crystal, symmetry, system, theory, remark, result
gallium(III) phosphide, -, "point defect As_Ga, charge +2, atom: P with 1 As at 2.35 Å and 3 Ga at 2.42 Å, 2.4 Å from the defect", r²SCAN ΔSCF, "such values missed their lab check, which had only other elements; metastable, as the same atoms form a lower defect; one k-point can split like atoms by about 0.3 eV", change in phosphorus 2p binding energy from its perfect-crystal value 1.35 eV; initial-state P 2p binding-energy shift with respect to the pristine crystal 1.50 eV; final-state contribution to the P 2p core-level shift relative to the perfect crystal -0.15 eV
zinc-blende InP, F-43m, "Cd on In's site next to P on In's site, charge -1, atom: P with 3 In at 2.52 to 2.53 Å, 2.3 Å from the defect", HSE06 ΔSCF on r²SCAN geometries, "such values missed their lab check, which had only other elements; one k-point can split like atoms by about 0.3 eV", change in phosphorus 2p binding energy from its perfect-crystal value -0.85 eV